We ran r²SCAN+rVV10 on monoclinic C2H6N2O (P21/c) and found that its mean Bader basin volume V_Bader of C is 6.3 Å³, its mean Bader basin volume V_Bader of H is 4.5 Å³, its mean Bader basin volume V_Bader of O is 15.5 Å³ and its mean Bader basin volume V_Bader of N is 14.5 Å³.
When SrPd6Si4 (P-6m2) is calculated with DFT (r2SCAN), the mean Bader basin volume V_Bader of Sr is 16.5 Å³, the mean Bader basin volume V_Bader of Pd is 17.3 Å³ and the mean Bader basin volume V_Bader of Si is 13.1 Å³.
When cubic La6Al2N (Fm-3m) is calculated with DFT (r2SCAN), the mean Bader basin volume V_Bader of La is 27.7 Å³, the mean Bader basin volume V_Bader of Al is 39.3 Å³ and the mean Bader basin volume V_Bader of N is 13.1 Å³.
We ran DFT (r2SCAN) on Sc12ZrAl3 (P4/mmm) and found that its mean Bader basin volume V_Bader of Sc is 16.8 Å³, its mean Bader basin volume V_Bader of Zr is 43.0 Å³ and its mean Bader basin volume V_Bader of Al is 37.0 Å³.
We ran DFT (r2SCAN) on Ce3WN6 (Cmc21) and found that its mean Bader basin volume V_Bader of Ce is 16.6 Å³, its mean Bader basin volume V_Bader of W is 12.6 Å³ and its mean Bader basin volume V_Bader of N is 14.6 Å³.
When tetragonal FeGa2Se4 (P-42m) is calculated with DFT (r2SCAN), the mean Bader basin volume V_Bader of Fe is 14.7 Å³, the mean Bader basin volume V_Bader of Ga is 14.7 Å³ and the mean Bader basin volume V_Bader of Se is 31.4 Å³.
We ran r²SCAN+U+rVV10 on rhombohedral Tl2Cu3NpF12 (R-3m) and found that its mean Bader basin volume V_Bader of Tl is 34.0 Å³, its mean Bader basin volume V_Bader of Cu is 8.8 Å³, its mean Bader basin volume V_Bader of Np is 16.6 Å³ and its mean Bader basin volume V_Bader of F is 15.2 Å³.
We ran DFT (r2SCAN) on FeTi4S8 (C2/m) and found that its mean Bader basin volume V_Bader of Fe is 10.5 Å³, its mean Bader basin volume V_Bader of Ti is 8.9 Å³ and its mean Bader basin volume V_Bader of S is 23.5 Å³.
When triclinic C34H30N4S2 (P-1) is calculated with r²SCAN+rVV10, the mean Bader basin volume V_Bader of C is 9.5 Å³, the mean Bader basin volume V_Bader of H is 6.7 Å³, the mean Bader basin volume V_Bader of N is 21.9 Å³ and the mean Bader basin volume V_Bader of S is 23.5 Å³.
We ran DFT (r2SCAN) on monoclinic In2Ga5 (C2/m) and found that its mean Bader basin volume V_Bader of In is 24.4 Å³ and its mean Bader basin volume V_Bader of Ga is 19.7 Å³.
When monoclinic RbLiTlF5 (C2/c) is calculated with DFT (r2SCAN), the mean Bader basin volume V_Bader of Rb is 26.4 Å³, the mean Bader basin volume V_Bader of Li is 3.2 Å³, the mean Bader basin volume V_Bader of Tl is 15.1 Å³ and the mean Bader basin volume V_Bader of F is 18.0 Å³.
When tetragonal LaNi4Sb2 (P42/mnm) is calculated with DFT (r2SCAN), the mean Bader basin volume V_Bader of La is 20.8 Å³, the mean Bader basin volume V_Bader of Ni is 13.5 Å³ and the mean Bader basin volume V_Bader of Sb is 22.5 Å³.